compound	space group	theory	electronic part of the relative permittivity at the r²SCAN level
NaZnAs	Pnma	r²SCAN	10.65
Li2Hg2GeTe5	C2	r²SCAN	8.75